Task: estimate the r2SCAN result for Y2MgS4 in Cmc21.
Answer: shear modulus 37.7 GPa, Young's modulus 96.8 GPa, Poisson ratio 0.29, density 3.62 g/cm³, hydrostatic bulk modulus 74.9 GPa and universal anisotropy index 0.45
In the lab, Y2MgS4 (Cmc21) shows a density of 3.63 g/cm³ (MnY2S4 type, X-ray).

Q: What does r²SCAN+rVV10 shifted to the HSE06 gap give for RbLaTeBr2 in Cmcm?
A: The refractive index at long wavelengths is 2.11, the electronic permittivity is 4.47, the refractive index at 589 nm is 2.22, the birefringence at long wavelengths is 0.231, the birefringence at 589 nm is 0.298 and the onset of direct absorption at 1 per μm is 1.78 eV.

Q: What does r²SCAN + SOC give for SrSnF6 in #148?
A: The r2SCAN gap with the coupling is 6.70 eV.

Q: What does r2SCAN give for Ni2MoGa in #123?
A: The nearest neighbours (Ni–Ga) is 2.48 Å and the nearest neighbours (Ni–Mo) is 2.65 Å.

Task: estimate the r2SCAN result for LaGdO2 in #166.
Answer: quadrupole coupling size (Gd) 271 MHz, highest NQR line (Gd) 136 MHz, field gradient Vzz (O) -0.25 ×10²¹ V/m², field gradient's asymmetry (O) 0.03, quadrupole coupling size (O) 0.152 MHz and highest NQR line (O) 0.045 MHz

Task: estimate the r²SCAN+rVV10 result for Sb in #229 (remark: metallic, and in good metals electrons carry most of the heat).
Answer: bulk over shear modulus 3.12, longitudinal sound speed 3.55 km/s, transverse sound speed 1.68 km/s, mean sound speed 1.89 km/s, Debye temperature 189 K and minimum lattice thermal conductivity 0.43 W/(m K)
In experiments on Sb (R-3m), the longitudinal speed of sound is 3.14 km/s (298 K). In experiments on Sb (rhombohedral, R-3m), the Debye temperature is 200 K (298 K, calorimetric). In experiments on Sb (α-As type, R-3m), the transverse speed of sound is 1800 m/s.

Task: estimate the r2SCAN result for Ca2WN3 in #2.
Answer: elastic constant (C24) -2.4 GPa, elastic constant (C25) -7.0 GPa, elastic constant (C26) 4.9 GPa, elastic constant (C34) 18.9 GPa, elastic constant (C35) 19.7 GPa and elastic constant (C36) 3.1 GPa

Task: estimate the r²SCAN + SOC result for K3NaTh2O6 in C2/c.
Answer: valence spin splitting 0.00 meV, valence spin splitting coefficient α 0.00 eV Å, conduction spin splitting 0.00 meV and conduction spin splitting coefficient α 0.00 eV Å

Q: What does r2SCAN give for Sc5Rh6Au in #71?
A: The absorption of a small sphere in water (400 to 700 nm) is 17 μm²/μm³ and the absorption of a small sphere in water (700 to 1350 nm) is 5.0 μm²/μm³.

Q: What does r2SCAN give for HfAgIn in #59?
A: The resistivity times mean free path along worst axis is 19.5 ×10⁻¹⁶ Ω m².

Q: What does r2SCAN give for ScMn2Pd8 in #12?
A: The largest spin moment within a sphere is 4.14 μB.

Task: estimate the r2SCAN result for CuMg2IrO6 in P21/c.
Answer: formation energy -1.61 eV per atom